Mg2PdZn5 (space group I4/mmm, no. 139), neutral magnesium vacancy, 32-atom host supercell, chemical potentials taken from the elemental phases; PBEsol; energy of formation 1.00 eV